Compound & Case & Method & Al-Br bond distance (bond that forms during the reaction) [angstrom] & Mayer bond order for the aluminum–bromine bond established in the course of the reaction \\
\hline
prereaction complex for the ligand exchange TiH$_{3}$Br(g) + AlH$_{3}$(g) → TiH$_{4}$(g) + AlH$_{2}$Br(g) & spin-zero state & ωB97X-D3(BJ) & 4.47 & 0.00 \\
an intermediate of the gas-phase ligand exchange ScBr3 + Al(C2H5)3 → Sc(C2H5)Br2 + Al(C2H5)2Br & singlet, with both the old and the new bonds & ωB97X-D3(BJ) & 2.49 & 0.48 \\